{"formula": "MnFeSiO4", "sg": "Pnma", "xc": "r2SCAN+U", "formation energy [eV per atom]": -2.36}
{"formula": "orthorhombic PbAg₂S₃", "sg": "Cmc2₁, No. 36", "xc": "r2SCAN", "formation energy [eV per atom]": -0.16}
{"formula": "αII-VO₅P", "experimental value": "VO5P (phase not stated): formation enthalpy = -1658.5 kJ/mol (298 K)", "xc": "r2SCAN+rVV10", "formation energy [eV per atom]": -2.48}
{"formula": "orthorhombic TlGeS₂", "sg": "Pnma, No. 62", "xc": "r2SCAN", "formation energy [eV per atom]": -0.47}
{"formula": "orthorhombic Ag₂SbSe₃", "sg": "Pnma, No. 62", "xc": "r2SCAN+rVV10", "formation energy [eV per atom]": -0.17}